monoclinic potassium platinum oxide (K3PtO4) (space group P2/c, #13) by DFT (r2SCAN) => largest atomic moment 0.31 μB, magnetisation 0.00 T, lead of parallel spins over the best other order -7.9 meV per magnetic atom
monoclinic Sc8As4S3(0 0 1) surface (space group C2/m, #12) by DFT (r2SCAN) => adsorption energy of whole H2 in r2SCAN -0.16 eV